Computed values

Be (beryllium) (space group P63/mmc), (0001) plane strained biaxially by +0.8% by GGA-PBE (remark: doubtful; without LO-TO splitting) => highest optical phonon frequency at Γ 786 cm^-1
Co2Ge3Pt4 (space group Amm2), (001) plane strained biaxially by +1% by LAK => total magnetic moment per atom 0.31 μB per atom
Pb2BiPS6 (space group C2/m) by GGA-PBE => ⟨dNN⟩ (P site, 6-fold coordination) 2.296 Å
Bi2GeSeTe3 (space group Imm2), at 3 GPa by HSE03 (remark: doubtful: the gap is so narrow that the bands may be crossed or inverted) => calculated lowest direct bandgap 0.143 eV
ZrTiV2O8 (space group Cm) by GGA-PBEsol => ⟨dNN⟩ (Zr site, 6-fold coordination) 2.066 Å
2H-aluminum phosphide by HSE03 => calculated VBM–CBM gap 2.50 eV [experimental value: AlP (F-43m): band gap = 2.52 eV]
AlGaNP (space group Pmm2) by PET-MAD-S 1.6 (machine-learned potential) => minimum optical phonon frequency ω_min at the Γ point (imaginary modes negative) 162.4 cm^-1
AlGd2Mg2Si4 (space group Cmce) by PBE+U => max. atomic spin moment ms 6.910 μB
Ti3PtGe4 (space group Pm) by GGA-PBEsol => atomic volume 15.9 Å3/atom
AuRbSe (space group Cmcm) by GW (G0W0@PBEsol) => calculated lowest direct bandgap 3.133 eV
As4KMnRb6 (space group Pmn21) by GGA-PBE => atomic volume 37.3 Å3/atom
C8Si5Zr3 (space group P3m1) by GGA-PBE => hole effective mass (harmonic mean over directions) 0.370 m0
CuInS (space group Cmme) by PBE+U => calculated VBM–CBM gap 0.00 eV
1T-platinum diselenide, (0001) plane strained biaxially by -3% by DFT-LDA => DOS near EF (about ±0.2 eV) 0.256 states/eV per atom, average electron speed at the Fermi level 4.577 10⁵ m/s, ΔE vs. the undeformed cell 23.88 meV/atom, mean in-plane normal stress in the tension-positive convention -6.474 GPa
CoCuIn2 (space group P4/mmm) by DFT-LDA (remark: not the ground state) => atomic volume 14.9 Å3/atom
COZr2 (space group Fd-3m) by GGA-PBEsol => DOS near EF (about ±0.4 eV) 0.287 states/eV per atom
HfSe8Sn2Zr, nanosheet, in the HfZrSn2S8 lattice by GGA-PBEsol => EA 5.07 eV
GeNi4Si3 (space group P21) by MACE-MPA-0 (machine-learned potential) (remark: without LO-TO splitting) => highest optical phonon frequency at Γ 366 cm^-1
CdMgSSe (space group R3m), [0001] axis strained uniaxially by +1.2% by PET-OMat-S (machine-learned potential) => ΔE vs. the undeformed cell 0.818 meV/atom, uniaxial stress (tension positive) 0.804 GPa
Sn3STe2 (space group P-3m1), +1% uniaxial strain along [0001] by GGA-PBEsol (remark: without LO-TO splitting) => highest optical phonon frequency at Γ 178 cm^-1
Ba2CaTeO6 (space group Fm-3m), at 3 GPa by GGA-PBEsol (remark: doubtful) => static dielectric constant 16.8
CuSe (copper(II) selenide) (space group P63mc) by PET-OMAD-S (machine-learned potential) (remark: doubtful: it includes the strain energy of another functional's geometry) => energy relative to the P63/mmc phase 18.40 meV/atom
anatase-type tin dioxide, in the ZrO2 lattice by HSE => calculated VBM–CBM gap 2.94 eV [experimental value: SnO2 (P42/mnm): band gap = 3.6 eV (n-type)]
InO6TlV2 (space group R-3), R-3 ordered phase, 100% dissimilar pairs by MS2 (remark: doubtful: it includes the strain energy of another functional's geometry) => formation energy from the elements -1.63 eV per atom